We ran r2SCAN on EuHg (R-3m) and found that its net moment is 3.7 μB per atom.

We ran r2SCAN on CeAu4ZnGa (I-4m2) and found that its net moment is 0.1 μB per atom.

When CuAu-I-type PtMn (+2.25% [100] uniaxial strain, lateral dimensions fixed) is calculated with PBEsol, the net moment is 0.0 μB per atom.

When Fe5Co2Pt (F222) (at the lattice parameters of Fe5Co2Ni) is calculated with PBEsol (remark: doubtful), the net moment is 1.8 μB per atom.

When SbTiO3 (R3m) is calculated with vdW-DF-cx, the net moment is 0.2 μB per atom.

We ran r2SCAN on CsCl-type NpAs and found that its net moment is 2.0 μB per atom.

We ran PBEsol on L12 UAl3 (under uniaxial strain of +1.5% in the [001] direction) (remark: not the ground state) and found that its net moment is 0.6 μB per atom.

When Mo2VSe2Te4 (P3m1) (+1% biaxial strain parallel to (0001)) is calculated with rev-vdW-DF2, the net moment is 0.1 μB per atom.